Simulation summary

Formula & Symmetry & System & Functional & Remark & Surface formation energy [J/m^2] & lab value \\
\hline
Sc$_{5}$AlN$_{6}$(100) & C2/m, no. 12 & 13.4 Å thin film & LDA & doubtful: it includes the strain energy of another functional's geometry & 1.44 & - \\
TiCo$_{6}$Ge$_{6}$(10$\bar{1}$1) & P6/mmm, no. 191 & 3.8 Å thin film & r2SCAN & doubtful: it includes the strain energy of another functional's geometry & 1.57 & - \\
chalcopyrite silver aluminium diselenide(110) & I$\bar{4}$2d, no. 122 & 4.2 Å thin film & PET-OMAD-S (machine-learned potential) & - & 0.34 & - \\
rhombohedral elemental bismuth(10$\bar{1}$1) & R$\bar{3}$m, no. 166 & 7.4 Å thin film & PBE & - & 0.26 & Bi (phase not stated): mean surface energy = 0.55 J/m² (523 K) \\